1. Co1 Ti2 (I4/mcm, No. 140), neutral vacancy on the cobalt sublattice (V_Co), cell size N_atoms = 24: LDA density of states within about 0.4 eV of the Fermi level 1.488 states/eV per atom
2. C1 N1 Ta2 (P-3m1, No. 164), neutral vacancy on the tantalum sublattice (V_Ta) (next to 3 C and 3 N), cell size N_atoms = 32: HSE06 density of states within about 0.4 eV of the Fermi level 0.303 states/eV per atom
3. Al1 Au2 Ca1 (P63/mmc, No. 194): GGA-PBEsol density of states within about 0.4 eV of the Fermi level 0.387 states/eV per atom, shear modulus (Hill average) 33.75 GPa, Young's modulus (Hill average) 87.10 GPa, elastic constant C11 149.0 GPa, elastic constant C12 77.69 GPa, elastic constant C13 46.87 GPa
4. Co1 Ga2 Ru1 (Fm-3m, No. 225): r²SCAN density of states within about 0.4 eV of the Fermi level 0.441 states/eV per atom
5. CoCu5Sn6 (R-3): r²SCAN+rVV10 density of states within about 0.4 eV of the Fermi level 0.430 states/eV per atom
6. Cu7 Rh1 (Fm-3m, No. 225): optB88-vdW (remark: doubtful: the k-mesh, or the interpolation on it, may be too coarse) density of states within about 0.4 eV of the Fermi level 0.486 states/eV per atom
7. Hf3Ta2S3Se7 (P3m1), neutral Se vacancy (site 7 of 7), 45-atom cell: optB88-vdW density of states within about 0.4 eV of the Fermi level 0.437 states/eV per atom
8. zirconium disilicide (C2/c, No. 15): optB88-vdW density of states within about 0.4 eV of the Fermi level 0.273 states/eV per atom